Simulation summary

According to DFT-r2SCAN, the Ti-Fe-Sn compound TiFe6Sn6 in P6/mmm, no. 191 (remark: not the ground state) has a density of states within about 0.4 eV of the Fermi level of 0.445 states/eV per atom, a spin polarisation near the Fermi level of -25.12 % and a largest spin moment on one atom of 2.659 μB.
According to DFT-HSE06, V_{O}^{×} (next to 1 Ta) in barium tantalum oxide (Ba2TaO4) in I4/mmm, no. 139 (35-atom cell) has a density of states within about 0.4 eV of the Fermi level of 0.284 states/eV per atom.
At the r²SCAN+D3(BJ) level, P_{Se} (3-fold site) in Sb3Se4 in R-3m, no. 166 (1 in 16) shows a density of states within about 0.4 eV of the Fermi level of 0.354 states/eV per atom.
At the DFT-PBEsol level, V_{Mo}^{×} in tantalum tungsten molybdenum nitride (Ta2WMoN4) in P2/m, no. 10 (32-atom cell) shows a density of states within about 0.4 eV of the Fermi level of 0.340 states/eV per atom.
According to DFT (LDA), Zn_{Al} in Mg-La-Al compound MgLa3Al2 in P4/mmm, no. 123 (1 in 8) has a density of states within about 0.4 eV of the Fermi level of 0.841 states/eV per atom.
At the DFT-r2SCAN level, Pb_{Ge} in epsilon-Fe3Ge (25% Pb) shows a density of states within about 0.4 eV of the Fermi level of 0.566 states/eV per atom, a spin polarisation near the Fermi level of -31.76 %, a net spin moment of the cell of 31.14 μB and a largest spin moment on one atom of 2.712 μB.
At the N12-SX level, Pd2TeSe3 in Pc, no. 7 shows a density of states within about 0.4 eV of the Fermi level of 0.455 states/eV per atom.
At the DFT-HSE06 level, Y2PTe in R3m, no. 160 shows a density of states within about 0.4 eV of the Fermi level of 0.377 states/eV per atom, a shear modulus (Hill average) of 50.81 GPa, a Young's modulus (Hill average) of 124.9 GPa, an elastic constant C11 of 134.3 GPa, an elastic constant C12 of 43.28 GPa and an elastic constant C13 of 46.10 GPa.
According to WC, ruthenium lead boride (Ru8PbB9) in R3m, no. 160 (far pair) has a density of states within about 0.4 eV of the Fermi level of 0.319 states/eV per atom.
According to DFT-r2SCAN, V_{W}^{×} (next to 4 Mo, 4 Ni and 4 W) in W-Mo-Ni compound W3Mo3Ni2 in P4mm, no. 99 (32-atom cell) has a density of states within about 0.4 eV of the Fermi level of 0.873 states/eV per atom.
According to DFT-PBEsol, W_{Ca} in C14 Laves phase Cd2Ca (1 in 12) has a density of states within about 0.4 eV of the Fermi level of 0.545 states/eV per atom.
At the DFT-PBEsol level, Ga_{Al} (site 3 of 3) in Sc-In-Al compound Sc6InAl5 in C2/m, no. 12 (1 in 10) shows a density of states within about 0.4 eV of the Fermi level of 0.553 states/eV per atom.
According to DFT-PBEsol, Cr_{W} (site 2 of 3) in Nb-W-Mo compound NbW6Mo in Cmmm, no. 65 (1 in 24) has a density of states within about 0.4 eV of the Fermi level of 0.449 states/eV per atom.
At the DFT-r2SCAN level, Cl substituting for O (site 1 of 2) in Zr4O in R-3 (1 in 6) shows a density of states within about 0.4 eV of the Fermi level of 0.658 states/eV per atom.
At the DFT-HSE06 level, a neutral Cu vacancy in MgCu2SbS4 in I-42m (32-atom cell) shows a density of states within about 0.4 eV of the Fermi level of 0.260 states/eV per atom.
At the DFT-PBEsol level, the Hf-Zr-Pd compound Hf3ZrPd2 in P4mm, no. 99 shows a density of states within about 0.4 eV of the Fermi level of 0.663 states/eV per atom.
At the DFT (LDA) level, Zr_{Y} (next to 2 C and 1 N) in Y8C3NSe4 in R-3m, no. 166 (12.5% Zr) shows a density of states within about 0.4 eV of the Fermi level of 0.258 states/eV per atom.
According to DFT-HSE06, barium platinum arsenide (Ba2Pt8As) in Cm, no. 8 has a density of states within about 0.4 eV of the Fermi level of 0.369 states/eV per atom.
At the DFT-PBEsol level, Ga_{Zn} (next to 6 Ag and 2 Au) in Au-Ag-Zn compound AuAg5Zn6 in Cmmm, no. 65 (1 in 18) shows a density of states within about 0.4 eV of the Fermi level of 0.237 states/eV per atom.
At the TASK level, Nb_{Ti} in TiZrSe3Te in P3m1, no. 156 (1 in 4) shows a density of states within about 0.4 eV of the Fermi level of 0.334 states/eV per atom.
According to DFT-r2SCAN, the Fe-Pt compound Fe2Pt in Pnma, no. 62 has a density of states within about 0.4 eV of the Fermi level of 0.638 states/eV per atom, a spin polarisation near the Fermi level of -60.11 % and a largest spin moment on one atom of 3.129 μB.
At the r²SCAN+D3(BJ) level, Ti2Hf3Se9Te in P3m1, no. 156 shows a density of states within about 0.4 eV of the Fermi level of 0.209 states/eV per atom.
At the v2-sregTM level, Ga_{B} in strontium iridium boride (SrIr2B2) in Fddd, no. 70 (1 in 12) shows a density of states within about 0.4 eV of the Fermi level of 0.200 states/eV per atom.
According to HSE12, iron silicide (Fe11Si5) in Pm-3m, no. 221 has a density of states within about 0.4 eV of the Fermi level of 0.247 states/eV per atom, a spin polarisation near the Fermi level of -20.36 % and a largest spin moment on one atom of 3.198 μB.